| Compound | Space group | Case | experimental value | Functional | Result |
|---|---|---|---|---|---|
| orthorhombic SbTaO4 | Cmc2_1, #36 | - | SbTaO4 (phase not stated): band gap = 3.7 eV (powder) | BEEF-vdW | theoretical band gap 2.44 eV |
| CuFeBr2I2 | P1 | +2% biaxial strain in the (001) plane, other dimensions held | - | DFT-HSE06 | total magnetic moment per atom 0.00 μB per atom |
| InAlSb2 | Cm | on the lattice of GaAlSb2 | - | DFT-PBEsol | average DOS within approximately ±0.2 eV of the Fermi level 0.387 states/eV per atom; avg. Fermi velocity vF 9.913 10⁵ m/s |
| monoclinic Cu2ZnSiSSe3 | Cc, #9 | - | - | PET-OMAD-S (machine-learned potential) | polycrystalline transverse sound velocity 2.440 km/s; Debye temperature derived from elastic moduli 300.3 K |